VCr3Ru4 in Im-3m by SevenNet-l3i5 (machine-learned potential) (remark: doubtful: the cell and its end members may not have kept one structure) → mixing enthalpy with respect to Pm-3m VRu and Pm-3m CrRu -1.772 meV per atom